Compound & Space group & Case & Theory & γ$_{surf}$ [J/m^2] \\
\hline
Zr$_{4}$NbN$_{4}$ & I4/m & (310) face & r²SCAN & 1.71 \\